First-principles data

NiCu2Sn4 (C2/m), (001) surface, 10.3 Å film / BEEF-vdW / work function: 4.45 eV